Computed values

Q: What does r²SCAN give for an O atom (bonded to 2 In and 2 Zn; 3.13 Å from the defect) at an O vacancy holding one H (charge -1; as H on metal; the missing O was bonded to 2 In, 1 Ga and 1 Zn; nearest metals Zn at 1.7 Å, Ga at 1.7 Å, In at 2.0 Å, In at 2.3 Å and Zn at 3.2 Å) in a-InGaZnO₄ (cooling rate 3 K/ps) (remark: such values missed their lab check; a learned potential made the glass; it may ionize in a larger cell; metals trap two of the electrons, and in HSE06 such forms are almost never as stable as charge +1)?
A: The C_Q(¹⁷O) is -2.52 MHz and the EFG tensor asymmetry is 0.59.